With DFT (PBEsol), we obtain for S at the Σ9 (114)[1-10] symmetric tilt grain boundary in fcc Ir (0.8 solutes per nm² of boundary) (remark: the same calculation in r2SCAN missed its lab check; a lower structure may exist) an E_seg at the most stable site (reference: most stable site in bulk Ir, negative = bound) of -1.69 eV.